Formula & Symmetry & System & Functional & Result \\
\hline
Nb3VO8 & P2/m & - & GGA-PBE & lattice constant a 4.830 Å; lattice constant b 2.985 Å; lattice constant c 9.673 Å; density 5.450 g/cm³; mean distance to the nearest neighbour 1.993 Å; β of the conventional cell 90.24 ° \\
Mo$_{2}$TiWTe$_{8}$ & Pm & +1.5% (010) biaxial strain & PBE+D3(BJ) & lattice constant a 6.509 Å; lattice constant b 3.426 Å; lattice constant c 13.31 Å; density 8.103 g/cm³; mean distance to the nearest neighbour 2.736 Å; shortest distance from Ti to its first shell of neighbours 2.721 Å \\
MoRe & Cmm2, No. 35 & at 6 GPa & GGA-PBE & lattice constant a 3.116 Å; lattice constant b 4.399 Å; lattice constant c 13.24 Å; density 15.49 g/cm³; mean distance to the nearest neighbour 2.693 Å; shortest distance from Mo to its first shell of neighbours 2.695 Å \\
ScAl2N3 & Cm & - & GGA-PBE & lattice constant a 11.76 Å; lattice constant b 3.260 Å; lattice constant c 7.654 Å; density 3.279 g/cm³; mean distance to the nearest neighbour 1.930 Å; β of the conventional cell 103.3 ° \\